Crystal  System  Functional  Remark  Energy relative to the polar form [meV per 4-atom cell]
an SnS-type monolayer of SnSiSSe (Si and S above, Sn and Se below)  in a form that is relaxed from a start with the two planes slid opposite ways, and the metals close together between the chalcogens, on the polar form's lattice  r²SCAN  not checked against measurements; the gap closes away from the polar form, so it's sensitive to the k-mesh  -228.25
monolayer of SnS-type SiGeTe2 whose upper sublayer holds Si and Te and whose lower sublayer holds Ge and Te  with no polar displacement, on the polar form's lattice  r2SCAN+rVV10  not checked against measurements; the gap closes away from the polar form, so it's sensitive to the k-mesh; the gap closes, so it's sensitive to the k-mesh  146.84